AlCsSi (P-6m2) / PET-OMAD-S (machine-learned potential) / bulk modulus K 30 GPa
Ga6InP7 (R3m), -1% biaxial strain in the (0001) plane / GGA-PBEsol / calculated energy gap 1.05 eV
Ni2Ga2Sn (P-3m1) / CHGNet 0.3.0 (machine-learned potential) / volume per atom 15.7 Å^3/atom
BNT (Imm2) / MACE-MPA-0 (machine-learned potential) / volume per atom 11.8 Å^3/atom